Calculated properties

CoNi5S8 (space group I-4m2) / r2SCAN meta-GGA / N(E) within ~0.4 eV of E_F 0.537 states/eV per atom
2H-TaS2 (space group P63/mmc), Cd substituting for Ta, 1 in 8 / r2SCAN meta-GGA (remark: doubtful: the cells may differ in a second way, such as a distortion that only some of them made, so their differences needn't come from the stated change) / N(E) within ~0.4 eV of E_F 0.521 states/eV per atom
Zr3Ag (space group Pm-3n) / rev-vdW-DF2 / N(E) within ~0.4 eV of E_F 1.172 states/eV per atom
Au3Ag2Bi3 (space group P63/mcm) / HSEsol / N(E) within ~0.4 eV of E_F 0.321 states/eV per atom
monoclinic Sr₂CaAg₂Al₇ (space group C2/m, #12), neutral aluminum vacancy defect (site 1 of 3), 36-atom cell / r2SCAN+D4 / N(E) within ~0.4 eV of E_F 0.408 states/eV per atom
tetragonal Y₂AgZn₄Al₃ (space group P4̄m2, #115), neutral zinc vacancy defect (site 2 of 3), 30-atom cell / r2SCAN meta-GGA / N(E) within ~0.4 eV of E_F 0.423 states/eV per atom
Ba2Ta5Nb3O12 (space group Fmmm) / MN12-L / N(E) within ~0.4 eV of E_F 0.204 states/eV per atom
VTe5, sheet / DFT-LDA / N(E) within ~0.4 eV of E_F 0.414 states/eV per atom / spin polarisation of the electronic states near the Fermi level 49.45 % / maximum local spin moment 1.543 μ_B
orthorhombic Ru₃NiCu₃ (space group Fmm2, #42) / N12 / N(E) within ~0.4 eV of E_F 0.993 states/eV per atom
LaYGe3 (space group C2/c), Ca substituting for Y, 1 in 6 / DFT (PBEsol) / N(E) within ~0.4 eV of E_F 0.512 states/eV per atom
tetragonal BaPtSi₃ (space group I4mm, #107), substitutional palladium on the platinum site, 1 in 5 / AM05 / N(E) within ~0.4 eV of E_F 0.330 states/eV per atom
monoclinic Ca₃Pt₇Zn₂ (space group C2/m, #12), substitutional silver on the zinc site, 1 in 6 / HSE06 hybrid DFT / N(E) within ~0.4 eV of E_F 0.393 states/eV per atom